Computed values

Compound & Space group & System & Theory & Remark & Result \\
\hline
MoNb$_{4}$HfN$_{6}$ & R3 & O dopant on a N site (site 1 of 2), substitution level 1/24 & PBEsol & - & density of states within about 0.4 eV of the Fermi level 0.205 states/eV per atom \\
Ti$_{4}$GeSi & P4/mcc & (101) surface plane, 7.7 Å thick & HSE06 & - & calculated band gap 0.00 eV \\
Ga$_{2}$Zn$_{3}$Se$_{6}$ & R3 & Sb dopant on a Se site (site 1 of 4), substitution level 1/18 & PBEsol & - & substitution energy 2.22 eV \\
RhBi2 & P21/c & (010) surface, 6.8 Å film & r2SCAN & - & surface energy 0.75 J/m² \\
Au$_{3}$Nb & P4/mmm & Ag dopant on an Au site (next to 8 Au and 4 Nb), substitution level 1/24 & r2SCAN & - & substitution energy 0.39 eV \\
TaAs2 & I4/mmm & (100) surface, 10.2 Å film & optB88-vdW & doubtful: it includes the strain energy of another functional's geometry & surface energy 1.38 J/m² \\
Si$_{7}$Ge$_{3}$Sn$_{4}$ & P1 & neutral vacancy on the Ge sublattice (next to 3 Si and 1 Sn), 28-atom supercell, referenced to the pure elements & r2SCAN & doubtful: a label or description may not fit the structure that was computed & formation energy 1.30 eV \\
MnCrO$_{2}$F$_{2}$ & Cmmm & - & rVV10 & - & volume 10.9 Å³ per atom \\
MgZnSeTe & R3m & neutral Te vacancy, 28-atom cell & GW (G₀W₀@PBEsol) & - & calculated widest gap near the Fermi level 1.476 eV; calculated gap between filled and empty levels 1.476 eV \\
Mg$_{2}$CaPAs & P3m1 & neutral Ca self-interstitial, 30-atom host supercell & HSE06 & doubtful & net spin moment of the cell 0.500 μB; largest spin moment on one atom 0.020 μB \\
SrS$_{2}$O$_{6}$ & R3 & two-dimensional crystal, 2-layer-thick film & r2SCAN+D3(BJ) & - & cleavage energy 0.13 J/m² \\
InPt$_{6}$Mg$_{5}$ & Immm & (001) surface plane, 18.8 Å thick & LDA & - & calculated band gap 0.00 eV \\